Calculations on In2Ga2S3Se (R3m) (+2% biaxial strain in the (0001) plane) with r2SCAN+D3(BJ) yield an out-of-plane strain ε$_⊥$ for the (0001) orientation of -1.327 %.